DFT results

Within DFT (PBEsol), Nb2MoIn9 in Fmmm, #69 is found to have an enthalpy of formation of 0.10 eV/atom.